Computed values

compound  system  theory  remark  Si 2p3/2 core ionization energy (relative to the vacuum level of the surface with no adsorbate, calibrated using one experimental peak) [eV]  XPS chemical shift of Si 2p3/2 from the substrate component [eV]
silicon (100) surface in the 2×1 reconstruction with one hydrogen atom bonded to each dimer atom  surface Si atom (bonded to 3 Si, and to Si of the adsorbate; level with the adsorbate-free surface's top heavy atom) beside the adsorbed product of the step Si-H* + Si(nPr)Cl3 → Si-Si(nPr)Cl2* + HCl, coverage = 0.85/nm2  PBEsol ΔSCF on r2SCAN+rVV10 geometries  its lab check passed, but had no case like this; the product may have lower forms  104.12  0.13